Calculated properties

When Sc2GaSi [P21/m] is calculated with r2SCAN, the resistivity × MFP, worst axis is 45.3 ×10⁻¹⁶ Ω m².
We ran r2SCAN on AgZnSb [C2/m] and found that its interband part of Im ε(ω) at a photon energy of 3 eV is 22 and its interband part of Im ε(ω) at a photon energy of 5 eV is 6.6.